[HSE06 on r2SCAN geometries] low-density amorphous structure of InGaZnO4 at 5.24 grams per cubic centimetre, O atom (bonded to 2 In and 1 Zn; 3.64 Å from the defect) at interstitial H (charge -1; as a hydroxyl; nearest metals Ga at 2.4 Å, Zn at 2.5 Å, Ga at 3.1 Å, Ga at 3.6 Å and Zn at 3.6 Å) (remark: such values missed their lab check; a learned potential made the glass; it may ionize in a larger cell; metals trap two of the electrons, and in HSE06 such forms are almost never as stable as charge +1; includes a lasting rearrangement of the glass): quadrupole coupling C_Q of ¹⁷O = 4.94 MHz
[ωB97M-V//ωB97X-D3(BJ)] gas-phase dissociative electron attachment e⁻ + NiCl2(NHMe2) → NiCl(NHMe2) + Cl⁻ (remark: not checked against measurements): thermochemical threshold energy at 0 K = -0.22 eV